First-principles data

Formula & Space group & System & Functional & Remark & Result \\
\hline
a-InGaZnO (In:Ga:Zn = 2:1:1) & - & O atom (bonded to 2 In and 1 Ga at 1.80 to 2.14 Å), quenched sample no. 2, free of defects & LAK on r²SCAN geometries & such values missed their lab check; a learned potential made the glass & ¹⁷O quadrupolar coupling constant C_Q 4.38 MHz \\
single Cs adatom on suspended graphene containing a H-passivated divacancy, one H on each of its 4 edge atoms & - & where the atom settles on the sheet & r²SCAN+rVV10 & the spin state depends on the k-mesh & Hirshfeld magnetic moment of Cs 0.01 μB; total spin moment of the cell 0.95 μB \\
gas-phase dissociation SiCl2(NEtMe) → SiCl2 + NEtMe & - & - & B2GP-PLYP-D3(BJ)//ωB97X-D3(BJ) & not checked against measurements & bond dissociation energy (BDE) at 0 K 2.32 eV \\
substitutional nitrogen impurity (N_O) in low-density (4.75 g cm⁻³) amorphous InGaZnO$_4$ & - & O site, d(O–Zn) = 1.95, 2.00, 2.05 Å and d(O–In) = 2.06 Å in the defect-free cell & r2SCAN & a learned potential made the glass; not checked against measurements, and a related check on crystals missed; a single hole may be bound too weakly; one site in one model & (+/0) thermodynamic transition level below the conduction band edge 0.68 eV; (0/-) thermodynamic transition level below the conduction band edge 0.41 eV; (+/0) thermodynamic transition level above the valence band edge 0.82 eV; (0/-) thermodynamic transition level above the valence band edge 1.09 eV \\
cyclo[CCHCHCHCH] adsorbed on Al/Ir-terminated IrAl(110) & - & - & r²SCAN+rVV10//rev-vdW-DF2 & the same calculation in rev-vdW-DF2 missed its lab check & formation energy ΔE$_f$ with respect to gaseous CH$_4$ and H$_2$ 6.40 eV \\
reaction Ir(MeCp)(chd)* → Ir(cyclo[C(CH2)CHCHCHCH])(chd)* + H* on Ir(111) precovered with 3.7 NH per nm² & - & 1.61 nm² cell, chd: 1,3-cyclohexadiene & rev-vdW-DF2 & the search may have missed a lower arrangement of the layer & carbon-hydrogen distance in the activated complex (bond being broken) 1.46 angstrom; ν$_{imag}$ of the transition state (magnitude, slab frozen) 911 1/cm; net Bader charge of the adsorbate at the transition state 0.07 e; zero-point energy correction to the forward activation energy -0.14 eV \\
amorphous indium-zinc oxide (1:3 In:Zn) & - & O atom (bonded to 1 In and 3 Zn; 3.20 Å from the defect) at interstitial H (charge -1; as a hydroxyl; nearest metals Zn at 2.2 Å, In at 2.4 Å, Zn at 2.5 Å, In at 2.6 Å and Zn at 2.6 Å) & LAK on r²SCAN geometries & such values missed their lab check; a learned potential made the glass; it may ionize in a larger cell; metals trap two of the electrons, and in HSE06 such forms are almost never as stable as charge +1; includes a lasting rearrangement of the glass & ¹⁷O quadrupolar coupling constant C_Q 1.57 MHz \\
gas-phase dissociation i-C3F7OCH3⁻ (in loosely held pieces) → CF3CF(O)CF3 + CH3⁻ & - & parent molecule: heptafluoroisopropyl methyl ether & ωB97M-V//ωB97X-D3(BJ) & not checked against measurements & ΔE of dissociation at 0 K 4.32 eV \\
InP & F-43m & Ga on In's site at the coherent twin boundary on (111), a rotation twin, charge 0 & r²SCAN (VASP) & not checked against measurements & segregation energy at the site closest to the fault plane (negative = bound) 0.018 eV; minimum segregation energy among sites near the fault, negative if attractive 0.001 eV \\
4H-SiC(0001), with one OH on each top Si atom & - & reaction O-H* + RuO4 → O-RuO3(OH)*, 0.98 nm² cell & r²SCAN+rVV10 & on the hexagonally stacked one of this polytype's two terraces; the path was followed in a higher electronic state & length of the new H-O bond in the product 0.98 angstrom; length of the new Ru-O bond in the product 2.06 angstrom \\
gaseous Zr(CF3)Cl3 & - & name: trichloro(trifluoromethyl)zirconium & ωB97X-D3(BJ) & - & Zr-C internuclear distance 2.277 angstrom; Zr–Cl distance (center to ligand) 2.307 angstrom; C–Zr–Cl angle 106 deg; θ_Cl-Zr-Cl 113 deg \\
phosphorus as an impurity at the Σ = 11 (332) symmetrical tilt boundary about [1-10] in b.c.c. molybdenum & - & GB solute coverage = 1.07 atoms nm⁻² & RPBE & the same calculation in r2SCAN missed its lab check & lowest segregation energy E$_{seg}$,min with respect to the most stable solute site in bulk Mo (negative if bound) -1.32 eV \\
the aqueous cleavage of the Si-N bond of Si(NHSiH3)F2-NHSiH3 (a cluster model of silicon nitride) by water (helped by H3PO4) & - & 3 further explicit waters, etchant at 1 mol/L, an alternative to the lowest path found, associative path & PBE0-D3(BJ)/SMD//B3LYP-D4 & this method missed its lab check; ωB97M-V's Si-N barriers are far below those from measured etch rates & ΔG‡ at 25 °C (maximum rise in G from the reactants or any prior minimum) 63.4 kJ mol⁻¹ \\
2H-WSe$_2$ & - & Zn in an interstitial position (Zn$_{i}$) & DD-RSH-CAM & a lower state may be missing; this method missed its lab check & (2+/+) thermodynamic transition level above the valence band edge 0.53 eV; (2+/+) thermodynamic transition level below the conduction band edge 0.97 eV; (+/0) thermodynamic transition level above the valence band edge 0.88 eV; (+/0) thermodynamic transition level below the conduction band edge 0.63 eV \\
surface-bound Ru(CH$_3$C(O)CHC(CH$_2$)O) on ruthenium (10-15) & - & - & optB88-vdW//rev-vdW-DF2 & the same calculation in rev-vdW-DF2 missed its lab check & E$_{form}$ using solid Ru and CH$_4$, H$_2$O and H$_2$ gases as references 3.23 eV \\
perovskite SrTiO3 with 1 Ba for Sr in 4 formula units & - & (111) film at +2% biaxial strain, space group Pm, pseudocubic axes a ≤ b ≤ c & r²SCAN+rVV10 & not checked against measurements; for one orientation of the dopants; omits the quantum motion that keeps real SrTiO3 non-polar; includes local shifts around the defects & average a-axis polar displacement of titanium atoms 0.104 angstrom; polar displacement parallel to b averaged over titanium sites 0.093 angstrom; average Ti polar off-centering along c 0.093 angstrom \\